Simulation summary

We ran RPBE ΔSCF on r2SCAN+rVV10 geometries on a surface Co atom (bonded to 9 Co, and to O of the adsorbate; 0.2 Å above the adsorbate-free surface's top heavy atom; one of 2 alike) beside intact adsorbed O3 on bare Co(0001) surface (adsorbed at a surface density of 1.19 × 10¹⁴ per cm²) (remark: at best metastable, as a reacted form is lower; about the mean of a spin-split line) and found that its Co 2p3/2 core-level shift with respect to the substrate line is 0.08 eV.
When a surface Co atom (bonded to 7 Si, and to Br of the adsorbate; 0.5 Å below the adsorbate-free surface's top heavy atom; one of 2 alike) beside intact adsorbed TiBr4 on CoSi<sub>2</sub>(111) (bare, Si-Co-Si termination) (adsorbed at a surface density of 0.91 × 10¹⁴ per cm²) is calculated with RPBE ΔSCF on r2SCAN+rVV10 geometries (remark: its lab check passed, but had no case like this; partly dissociated, with a bond stretched by over 18%; at best metastable, as a reacted form is lower), the Co 2p3/2 core-level shift with respect to the substrate line is -0.33 eV.